DFT results

Zn8AgSe9 (P1, No. 1), close pair by PET-OMat-S+D3(BJ) (machine-learned potential) -> binding energy Eb of the defect pair (negative for attraction) 0.478 eV
Ta2Sn4Pt2PSe15 (Cm, No. 8), close pair by SevenNet-l3i5 (machine-learned potential) (remark: doubtful: it includes the strain energy of another functional's geometry) -> binding energy Eb of the defect pair (negative for attraction) 0.071 eV
Pt4Ag2Se7S (C2), far pair by TM (remark: doubtful: it includes the strain energy of another functional's geometry) -> binding energy Eb of the defect pair (negative for attraction) 0.043 eV
Nb9Te16Se2 (Cm, No. 8), far pair by vdW-DF2 (remark: doubtful: it includes the strain energy of another functional's geometry) -> binding energy Eb of the defect pair (negative for attraction) -0.053 eV
Y25Sb5Se18Cl2 (P1), far pair by GGA-PBEsol (remark: doubtful: the reference from which the result counts may be unsound) -> binding energy Eb of the defect pair (negative for attraction) -0.203 eV
Y3Ag3Al7Ge (Cm), close pair by PET-MAD-S 1.6 (machine-learned potential) -> binding energy Eb of the defect pair (negative for attraction) 0.141 eV
Ti3Sn12S15P2Se13 (Cm, No. 8), far pair by r2SCAN+D3(BJ) (remark: doubtful) -> binding energy Eb of the defect pair (negative for attraction) -0.131 eV
Ag4Zn2Sn2S2Te5I (P1, No. 1), far pair by GGA-PBEsol (remark: doubtful) -> binding energy Eb of the defect pair (negative for attraction) 0.036 eV
Rh6Bi3Te8Se (P1, No. 1), far pair by HSE (remark: doubtful: it includes the strain energy of another functional's geometry) -> binding energy Eb of the defect pair (negative for attraction) -0.020 eV
K4Y2Sb2Se7I (P1), middle pair by r2SCAN+D3(BJ)+SOC (remark: doubtful: it includes the strain energy of another functional's geometry) -> binding energy Eb of the defect pair (negative for attraction) -0.574 eV
Ca4LaY3Te7S (C2/m), middle pair by PET-OMAD-S (machine-learned potential) -> binding energy Eb of the defect pair (negative for attraction) 0.237 eV
Ga4B4P5TeSb2 (P1, No. 1), close pair by OFR2 (remark: doubtful: it includes the strain energy of another functional's geometry) -> binding energy Eb of the defect pair (negative for attraction) 0.192 eV
TiSn3SAsSe6 (Cm, No. 8), far pair by rVV10 (remark: doubtful: the reference from which the result counts may be unsound) -> binding energy Eb of the defect pair (negative for attraction) -0.016 eV
ScTa5Nb10C8 (Cm, No. 8), far pair by r²SCAN (remark: doubtful) -> binding energy Eb of the defect pair (negative for attraction) 0.061 eV
V8CdIr7 (Fmmm), close pair by GGA-PBEsol (remark: doubtful) -> binding energy Eb of the defect pair (negative for attraction) -0.050 eV
CaSb7Te6 (Pm, No. 6), close pair by GGA-PBEsol (remark: doubtful) -> binding energy Eb of the defect pair (negative for attraction) 0.167 eV
Mg2Cd4Hg2AsTe7 (P1, No. 1), middle pair by r²SCAN -> binding energy Eb of the defect pair (negative for attraction) -0.030 eV
Pd8PtTe6 (Cm, No. 8), close pair by HSE (remark: doubtful: it includes the strain energy of another functional's geometry) -> binding energy Eb of the defect pair (negative for attraction) 0.118 eV
Ta4CrMo5C4N6 (Cm), middle pair by GGA-PBEsol (remark: doubtful: the cells may differ in a second way, such as a distortion that only some of them made, so their differences needn't come from the stated change) -> binding energy Eb of the defect pair (negative for attraction) -0.228 eV
Sr4Pt2Cu6PbAs7 (C2), close pair by HSE (remark: doubtful: it includes the strain energy of another functional's geometry) -> binding energy Eb of the defect pair (negative for attraction) -0.019 eV
Ta6SbAs8P3 (Cm, No. 8), middle pair by r2SCAN+SOC (remark: doubtful: it includes the strain energy of another functional's geometry) -> binding energy Eb of the defect pair (negative for attraction) -0.123 eV
Rh15Ir2Pt19 (Cm, No. 8), middle pair by r2SCAN+SOC (remark: doubtful: it includes the strain energy of another functional's geometry) -> binding energy Eb of the defect pair (negative for attraction) -0.002 eV
Zn8BS9 (R3m), far pair by CHGNet 0.3.0 (machine-learned potential) -> binding energy Eb of the defect pair (negative for attraction) -0.067 eV
ordered Mg1.75Cd0.25GeO4 (C222_1, No. 20), middle pair by r²SCAN -> binding energy Eb of the defect pair (negative for attraction) -0.179 eV
Ti4Al7Ge (C2), far pair by LDA (remark: doubtful: it includes the strain energy of another functional's geometry) -> binding energy Eb of the defect pair (negative for attraction) 0.103 eV
Hf2Pt8AlNi5 (Cm, No. 8), middle pair by r2SCAN+rVV10 (remark: doubtful: it includes the strain energy of another functional's geometry) -> binding energy Eb of the defect pair (negative for attraction) 1.482 eV
Pt3Cu16Au2Zn3 (P1, No. 1), middle pair by r2SCAN+SOC (remark: doubtful: it includes the strain energy of another functional's geometry) -> binding energy Eb of the defect pair (negative for attraction) -0.098 eV
Yb8AlPt7Bi8 (P-4m2), far pair by r²SCAN (remark: doubtful) -> binding energy Eb of the defect pair (negative for attraction) 0.082 eV
Pd11SiIn4 (Cm), close pair by HSE (remark: doubtful: it includes the strain energy of another functional's geometry) -> binding energy Eb of the defect pair (negative for attraction) -0.884 eV
Zr7TaAu2C4As2 (P3m1), middle pair by GGA-PBEsol (remark: doubtful: the cell, or its vacuum, may be too small for this result) -> binding energy Eb of the defect pair (negative for attraction) 0.023 eV
Sn2Si6C2Ge5P (Cm, No. 8), middle pair by mBEEF (remark: doubtful: it includes the strain energy of another functional's geometry) -> binding energy Eb of the defect pair (negative for attraction) 0.057 eV
Ru8PbB9 (Cc), middle pair by r²SCAN (remark: doubtful: the cell, or its vacuum, may be too small for this result) -> binding energy Eb of the defect pair (negative for attraction) 0.140 eV